trigonal YScUO6 (P-31c) / r2SCAN with spin–orbit coupling / valence-band spin-splitting energy: 0.00 meV / spin-splitting parameter α of the valence band: 0.00 eV Å / conduction-band spin splitting: 0.00 meV / linear spin-splitting coefficient of the conduction band: 0.00 eV Å
hexagonal Ta2BAs (P6_3/mmc) / r2SCAN meta-GGA / main component Vzz of the EFG tensor at Ta: -2.75 ×10²¹ V/m² / ηQ(Ta): 0.00 / absolute value of the nuclear quadrupole coupling constant of tantalum: 211 MHz / position of the highest-frequency peak in the tantalum NQR spectrum: 45.1 MHz / main component Vzz of the EFG tensor at B: 0.13 ×10²¹ V/m² / ηQ(B): 0.00
tetragonal ThRu2Ge2 (I4/mmm) / r2SCAN meta-GGA / main component Vzz of the EFG tensor at Th: -34.1 ×10²¹ V/m² / ηQ(Th): 0.00 / absolute value of the nuclear quadrupole coupling constant of thorium: 2564 MHz / position of the highest-frequency peak in the thorium NQR spectrum: 769 MHz / main component Vzz of the EFG tensor at Ru: 0.55 ×10²¹ V/m² / ηQ(Ru): 0.00
Sr2LaCoMnO7 (Cm) / r2SCAN meta-GGA / ⟨μ_spin(Co)⟩ including induced moments: 1.8 μB / ⟨μ_spin(Mn)⟩ including induced moments: 3.18 μB
monoclinic ordered ScOI0.5Br0.5 (C2/m) / r2SCAN+rVV10 / absolute value of the nuclear quadrupole coupling constant of bromine: 74.2 MHz / position of the highest-frequency peak in the bromine NQR spectrum: 38.1 MHz
trigonal La3Rh9GeB2 (P-3m1) / r2SCAN meta-GGA / occupation n_5d per La atom: 2.0 / mean energy of the filled lanthanum 5d states measured from the Fermi level: -2.51 eV / occupation n_4f per La atom: 0.2 / mean energy of the filled lanthanum 4f states measured from the Fermi level: -1.82 eV / occupation n_4d per Rh atom: 8.3 / mean energy of the filled rhodium 4d states measured from the Fermi level: -2.23 eV
orthorhombic BaHgSnS4 (Ama2) / r2SCAN+rVV10 / bandgap pressure coefficient αP: 22.8 meV/GPa / theoretical band gap volume deformation potential: -0.82 eV / theoretical derivative of the smallest direct gap with respect to ln V: -0.99 eV / B: 35.8 GPa
hexagonal Sc6FeGa2 (P-62m) / r2SCAN meta-GGA / main component Vzz of the EFG tensor at Fe: 1.80 ×10²¹ V/m² / ηQ(Fe): 0.00 / main component Vzz of the EFG tensor at Ga: 9.77 ×10²¹ V/m² / ηQ(Ga): 0.00 / absolute value of the nuclear quadrupole coupling constant of gallium: 40.4 MHz / position of the highest-frequency peak in the gallium NQR spectrum: 20.2 MHz
RaH2Cl4 (Fddd) / r2SCAN with spin–orbit coupling / valence-band spin-splitting energy: 0.00 meV / spin-splitting parameter α of the valence band: 0.00 eV Å / conduction-band spin splitting: 0.00 meV / linear spin-splitting coefficient of the conduction band: 0.00 eV Å
monoclinic Mg4IrAg (C2/m) / r2SCAN meta-GGA / dNN(Mg–Ir): 2.68 Å / dNN(Mg–Ag): 2.82 Å
orthorhombic Ca2MgMoN4 (Pmn2_1) / r2SCAN meta-GGA (remark: elastically unstable) / second-order elastic constant C44: 59.6 GPa / second-order elastic constant C55: 49.4 GPa / second-order elastic constant C66: -3.1 GPa
monoclinic Na2LiPt2O6 (C2/m) / r2SCAN meta-GGA / electronic density of states at the Fermi level N(EF): 0.53 per eV per atom